Relaxed structures from a DFT study of the gas-phase protolysis Mo(OH)F5 + H2O → Mo(OH)2F4 + HF

They can include metastable forms and fragments. Learned potentials proposed many of the starting structures.

The products' complex (5 F, 3 H, 1 Mo and 2 O atoms, singlet), relaxed in ωB97X-D3(BJ):
11
pbc="F F F"
Mo -0.197 0.654 -0.669
F -0.303 -1.851 1.925
F 1.425 1.236 -1.333
F -0.225 -0.531 -2.069
F -0.135 2.098 0.461
F -1.297 1.688 -1.703
O -1.392 -0.241 0.301
H -1.287 -0.935 1.013
O 1.024 -0.421 0.403
H 1.963 -0.284 0.222
H 0.424 -1.413 1.448
